Calculated properties

Q: What does DFT-PBEsol give for tetragonal Pd-Ga compound Pd8Ga (I4/mmm)?
A: The atomic volume is 14.4 Å3/atom.